Ga-Zn-O in the amorphous phase (Ga:Zn at. ratio 1:2), H atom (neighbours Ga at 1.62 Å (which has 3 O), Zn at 1.82 Å (3 O); nearest O at 2.81 and 2.84 Å) at an O vacancy holding one H (charge 0; as H on metal; the missing O was bonded to 1 Ga and 3 Zn; nearest metals Ga at 1.7 Å, Zn at 2.0 Å, Zn at 2.8 Å, Zn at 3.1 Å and Ga at 3.5 Å)
functional: LAK on r2SCAN geometries
remark: not checked against measurements; a learned potential made the glass; the structure isn't a minimum in HSE06; it may ionize in a larger cell; this form is never the stable one in HSE06
A_iso(¹H): 4.8 MHz
¹H hyperfine interaction along the principal axis of weakest coupling: 3.7 MHz
¹H HFCC (intermediate-magnitude principal component): 3.8 MHz
¹H hyperfine interaction along the principal axis of strongest coupling: 6.9 MHz

low-density amorphous InGaZnO4 (5.24 g/cm³), H that isn't a hydroxyl's at an O vacancy holding one H (charge 0; with one electron trapped on metals)
functional: r2SCAN
remark: not checked against measurements; a learned potential made the glass; such forms are almost never the stable ones; some sites may ionize in a larger cell; some sites aren't minima in HSE06; some sites have a separate and much higher structure than the next lower charge's
¹H isotropic hyperfine interaction, mean for the 6 sites bonded to both 1 Ga and 1 Zn: 20 MHz
¹H isotropic hyperfine interaction, mean for the 9 sites bonded to both 1 In and 1 Zn: 94 MHz
Fermi contact term for ¹H, mean over the 5 sites bonded to 2 Zn: 76 MHz